Computed values

In3Al4P7 (R3m, #160)
functional: SOGGA11
average electron effective mass: 0.31 m0

ScInS2 (P63/mmc)
functional: mBEEF
average electron effective mass: 0.45 m0

HgZn7S6Se2 (P3m1, #156)
functional: DFT-HSE06
average electron effective mass: 0.21 m0

CuInSiS4 (I-4, #82)
functional: DFT-r2SCAN
average electron effective mass: 0.29 m0

SrAcAlO4 (I4mm, #107)
functional: r2SCAN+D4
average electron effective mass: 0.54 m0

ordered Sc0.8Ga0.2N (Immm, #71)
functional: OFR2
average electron effective mass: 0.30 m0

CdSb2 (Pna21, #33)
functional: DFT-r2SCAN
average electron effective mass: 0.13 m0

Ba2BiI (R-3m, #166)
functional: DFT-r2SCAN
average electron effective mass: 0.40 m0